DFT results

r²SCAN gives L12 Pt₃Sn a lattice constant a of 4.025 Å, a density of 17.92 g/cm³ and a mean distance to the nearest neighbour of 2.846 Å. When Pt3Sn (Pm-3m) is measured, a = 3.993 Å (ordered Cu3Au type).

r²SCAN predicts that RhSb (P213) has an energy of formation of -0.28 eV per atom.